{"compound": "Cu7Si2", "space_group": "P-3m1", "method": "r²SCAN", "mean Bader effective charge QB of Cu [e]": -0.02, "mean Bader effective charge QB of Si [e]": 0.05}